Computed values

We ran vdW-DF-cx on the rhenium oxide ReO₃ (space group P6/mmm) and found that its density of states within about 0.2 eV of the Fermi level is 0.194 states/eV per atom and its mean Fermi velocity is 7.535 10⁵ m/s.